Computed values

crystal; theory; result
Im-3m W(100) on Cm B4C(010); r2SCAN+rVV10; shortest interatomic distance across the interface 2.12 Å
HfTe3(001) deposited on GdScO3(001); r2SCAN+rVV10; "shortest interatomic distance across the interface 3.30 Å; potential step due to the interface dipole -0.428 eV"
IrGe(011) deposited on trigonal SiO2(10-10); r2SCAN+rVV10; shortest interatomic distance across the interface 1.78 Å
LaSe(100) deposited on cubic GeTe(100), coincidence cell 2; r2SCAN+rVV10; "shortest interatomic distance across the interface 3.12 Å; potential step due to the interface dipole -1.60 eV"
hexagonal NbN(10-10) deposited on SiC2N4(100); r2SCAN+rVV10; "shortest interatomic distance across the interface 1.76 Å; potential step due to the interface dipole -1.72 eV"
TaRu(101) deposited on CdZnTe2(112) [zincblende (110)]; r2SCAN+rVV10; "shortest interatomic distance across the interface 2.48 Å; potential step due to the interface dipole 0.807 eV"
C2/m Nb2Se(001) on Pnnm RuSb2(101); r2SCAN+rVV10; "shortest interatomic distance across the interface 2.50 Å; potential step due to the interface dipole -1.01 eV"
Cu(100) deposited on monoclinic HfZrO4(001) [ferroelectric hafnia (100)]; r2SCAN+rVV10; "shortest interatomic distance across the interface 2.03 Å; potential step due to the interface dipole 0.202 eV"
MnPt(101) deposited on BaGeO3(001); r2SCAN+rVV10; "shortest interatomic distance across the interface 2.19 Å; potential step due to the interface dipole 3.59 eV"
Fd-3m C(111) on R-3c TeO3(0001), fit 2; r2SCAN+rVV10; shortest interatomic distance across the interface 1.37 Å
Ag(111) deposited on K2PtCl6(111); r2SCAN+rVV10; "shortest interatomic distance across the interface 2.65 Å; potential step due to the interface dipole -0.644 eV"
LiZn(100) deposited on PbZrO3(001); r2SCAN+rVV10; "shortest interatomic distance across the interface 1.84 Å; potential step due to the interface dipole 0.796 eV"
Ti8Se3(20-1) deposited on AgGaSe2(101); r2SCAN+rVV10; "shortest interatomic distance across the interface 2.47 Å; potential step due to the interface dipole -1.14 eV"
P63/mmc AuSn(0001) on Fm-3m CaF2(111); r2SCAN+rVV10; "shortest interatomic distance across the interface 2.41 Å; potential step due to the interface dipole 0.638 eV"
YSi(010) deposited on Ag3PO4(110); r2SCAN+rVV10; "shortest interatomic distance across the interface 2.20 Å; potential step due to the interface dipole -2.50 eV"
Ti2AlN(0001) deposited on Li3Sb(111); r2SCAN+rVV10; "shortest interatomic distance across the interface 2.76 Å; potential step due to the interface dipole 2.91 eV"
Fm-3m TiN(100) on P4/nmm PrOI(001); r2SCAN+rVV10; "shortest interatomic distance across the interface 3.19 Å; potential step due to the interface dipole -0.303 eV"
BiCuS2(001) deposited on InP(100); r2SCAN+rVV10; shortest interatomic distance across the interface 2.20 Å
Zr(10-10) deposited on BaHBr(001); r2SCAN+rVV10; "shortest interatomic distance across the interface 2.75 Å; potential step due to the interface dipole 0.683 eV"
PtSi(100) deposited on SrBi2O4(100); r2SCAN+rVV10; "shortest interatomic distance across the interface 1.65 Å; potential step due to the interface dipole 2.48 eV"
MgO(100) deposited on cubic C(110), coincidence cell 2; r2SCAN+rVV10; shortest interatomic distance across the interface 2.98 Å
P-3m1 PtSe2(0001) on C2/c Ta2O5(110), fit 2; r2SCAN+rVV10; "shortest interatomic distance across the interface 2.82 Å; potential step due to the interface dipole -0.754 eV"
Pd(111) deposited on ZnF2(101); r2SCAN+rVV10; "shortest interatomic distance across the interface 2.23 Å; potential step due to the interface dipole -0.569 eV"
Au(111) deposited on ZnSb(010); r2SCAN+rVV10; "shortest interatomic distance across the interface 2.53 Å; potential step due to the interface dipole 0.708 eV"